Simulation summary

formula; space group; theory; cell volume per atom [Å³ per atom]
monoclinic TiAl; P2/m; GGA-PBEsol; 16